HSE06 hybrid DFT predicts that Zn₃Zr₂Ti in P4/mmm has a computed bandgap of 0.0 eV. r2SCAN meta-GGA predicts that V₂B₃ in Cmcm ((001)-plane biaxial strain: +2%) has an electronic DOS in a window of about ±0.2 eV centered on the Fermi energy of 0.398 states/eV per atom, an energy relative to the unstrained structure of 13.65 meV/atom and a direction-averaged in-plane stress σ_ip (positive for tension) of 12.70 GPa. DFT-LDA gives TiAl5 in C2/m (on the lattice of NiAl5) an electronic DOS in a window of about ±0.2 eV centered on the Fermi energy of 0.699 states/eV per atom. DFT (PBEsol) predicts that Zr₄Ti₂N₃ in Cm has an atomic volume of 14 Å^3/atom.